Simulation summary

tetragonal GaNi15Mn4 (P4/mmm)
functional: r2SCAN
ρλ figure of merit along the worst transport axis: 16.0 ×10⁻¹⁶ Ω m²
transport spin polarization: 52 %

tetragonal Ga2Ir2TaTiLi2 (P-4m2)
functional: r2SCAN
enthalpy of formation: -0.68 eV per atom

Bi2Cu2HfO4S2 (I4/mmm)
functional: r2SCAN
Hf 5d electron count per atom (filled states): 1.5
occupied Hf 5d band centre relative to the VBM: -5.71 eV
O 2p electron count per atom (filled states): 4.9
occupied O 2p band centre relative to the VBM: -4.85 eV
S 3p electron count per atom (filled states): 4.9
occupied S 3p band centre relative to the VBM: -3.85 eV

tetragonal Os2DySi2 (I4/mmm)
functional: r2SCAN
Dy 5d electron count per atom (filled states): 2.1
dysprosium 5d band centre (filled states only, Fermi level at zero): -2.93 eV
Os 5d electron count per atom (filled states): 7.3
osmium 5d band centre (filled states only, Fermi level at zero): -2.70 eV
Si 3p electron count per atom (filled states): 2.8
silicon 3p band centre (filled states only, Fermi level at zero): -4.02 eV

orthorhombic NbAgRb2Te4 (Fddd)
functional: r2SCAN+rVV10
average Bader volume per Rb atom: 30.4 Å³
average Bader volume per Ag atom: 24.2 Å³
average Bader volume per Nb atom: 17.8 Å³
average Bader volume per Te atom: 49.0 Å³

rhombohedral ordered Rb0.5K0.5GaCl4 (R-3)
functional: r2SCAN+rVV10 shifted to the HSE06 gap
direct absorption edge (α = 1 μm⁻¹): 6.19 eV
computed E_onset − E_g: 0.04 eV
direct absorption edge (α = 10 μm⁻¹): 6.62 eV
linear absorption coefficient (direct transitions, 589 nm): 0.00 per μm
limiting efficiency of a 0.5-micrometre-thick solar cell based on the direct absorption spectrum: 0.0 %

monoclinic Ag3GdP2S8 (C2/c)
functional: r2SCAN
net spin moment: 0.50 μB per atom

tetragonal Zn4AuAg3Sr2 (P-4m2)
functional: r2SCAN
electronic density of states at the Fermi level N(E_F): 0.45 per eV per atom

trigonal RuScSrO6 (P312)
functional: r2SCAN
electronic density of states at the Fermi level N(E_F): 0.33 per eV per atom

RbBa4P3O (I4/mcm)
functional: r2SCAN+rVV10
E(VB) − E(VB−1): 0.00 eV

monoclinic La4GeSb2Se (P2/m)
functional: r2SCAN+rVV10
L* (CIELAB colour): 64
CIE 1976 a* coordinate: 0.00
yellowness (b*): -2
chroma C*: 2

tetragonal Al4GaPt3Sr2 (P-4m2)
functional: r2SCAN
stiffness matrix element C11: 130 GPa
stiffness matrix element C12: 63.7 GPa
stiffness matrix element C13: 85.9 GPa
stiffness matrix element C33: 136 GPa
stiffness matrix element C44: 28.1 GPa
stiffness matrix element C66: 23.3 GPa